compound, symmetry, case, functional, remark, result
clean Si₀.₅Ge₀.₅(100)-p(2×2) with buckled dimers, -, "surface Ge atom (bonded to 3 Si, and to Ga of the adsorbate; 0.3 Å below the adsorbate-free surface's top heavy atom) beside reacted GaMe3 (split into C2H6Ga (on Ge) and CH3 (on Si)), coverage 0.82 per nm²", r2SCAN on r2SCAN+rVV10 geometries, one random arrangement of the alloy; other products may be lower, "Bader effective charge of germanium in the ground state -0.36 e; Bader charge on core-ionised Ge, counting the hole's positive charge -0.93 e"
alpha-alumina, "R3̄c, no. 167", "Ge-La pair (Ge_Al–La_Al), charge +1, atom: Ge with 6 O at 1.88 to 1.93 Å, part of the defect", r²SCAN, -, ground-state partial charge on germanium from Bader analysis 2.53 e
diamond-cubic Ge, Fd-3m, "Ga on Ge's site next to interstitial Li, at the measured lattice, charge 0", r²SCAN, -, average Bader charge of 3 Ge atoms 2.3 Å from the defect center -0.17 e; average Bader charge of 3 Ge atoms 3.2 Å from the defect center -0.14 e; Bader atomic charge at a single Ge site (distance to defect centre: 3.6 Å) -0.08 e; average Bader charge of 3 Ge atoms 3.8 Å from the defect center -0.07 e; Bader atomic charge at a single Ge site (distance to defect centre: 4.2 Å) 0.00 e; average Bader charge of 3 Ge atoms 5.0 Å from the defect center 0.00 e
clean (001) face of HfO₂ in the monoclinic phase, -, "Ge atom (in GeH3; bonded to 3 H, and to O of the surface) of reacted GeH4 (split into GeH3 (on O) and H (on Hf)), coverage 0.95 per nm²", r2SCAN on r2SCAN+rVV10 geometries, "the surface is metastable, as it has a lower form; other products may be lower", "Bader effective charge of germanium in the ground state 1.64 e; Bader charge on core-ionised Ge, counting the hole's positive charge 1.76 e; ΔN_Bader of the adsorbate (core-hole state minus ground state, overestimates charge transfer) 0.29"
titanium silicon carbide, "P6₃/mmc, no. 194", "substitutional Ge on the Ti site (Ge_Ti), the lowest of the inequivalent sites", r²SCAN, -, partial charge on germanium from Bader analysis 0.96 e; magnetic moment on the Ge atom 0 μB; relaxation volume 1.3 Å3; d_min(Ge-C) 2.04 Å
ditantalum nitride, "P3̄1m, no. 162", "Ge diffusing by the vacancy mechanism, on Ta's site, paired with a vacancy of Ta", r²SCAN, -, Bader charge of Ge in the lowest-energy configuration -0.34 e; local magnetic moment on Ge in the most stable configuration 0 μB; ΔV_rel (ground state) -2.1 Å3; minimum Ge-Ta distance in the ground state 2.62 Å; minimum Ge-N distance in the ground state 2.78 Å
Ti2AlN, P63/mmc, interstitial Ge, r²SCAN, -, partial charge on germanium from Bader analysis -2.59 e; magnetic moment on the Ge atom 0 μB; relaxation volume 10.7 Å3; d_min(Ge-Al) 2.32 Å; d_min(Ge-Ti) 2.75 Å
niobium disilicide, "P6₂22, no. 180", "Ge diffusing by the vacancy mechanism, on Si's site, paired with a vacancy of Si", r²SCAN, -, "Q_B(Ge, TS) from Bader charge analysis -0.51 e; local magnetic moment on Ge in the transition state 0 μB; relaxation volume at the saddle point 2.1 Å3; shortest Ge–Si separation in the transition-state geometry 2.60 Å; shortest Ge–Nb separation in the transition-state geometry 2.62 Å"
monoclinic ZrO2, P21/c, "Ge on Zr's site next to Sc on Zr's site, charge -1, atom: Ge with 6 O at 1.86 to 2.23 Å, part of the defect", r²SCAN, -, ground-state partial charge on germanium from Bader analysis 2.47 e
molybdenum monocarbide, "P6̄m2, no. 187", "Ge diffusing by the vacancy mechanism, on C's site, paired with a vacancy of C", r²SCAN, -, "Q_B(Ge, TS) from Bader charge analysis -0.07 e; local magnetic moment on Ge in the transition state 0 μB; relaxation volume at the saddle point 12.7 Å3; shortest Ge–C separation in the transition-state geometry 2.02 Å; shortest Ge–Mo separation in the transition-state geometry 2.30 Å"
hexagonal lanthanum oxide, -, "Ge-Zr pair (Ge_La–Zr_La), charge -2, atom: Ge with 3 O at 1.99 to 2.58 Å and 1 La at 3.19 Å, part of the defect", r²SCAN, -, ground-state partial charge on germanium from Bader analysis 0.25 e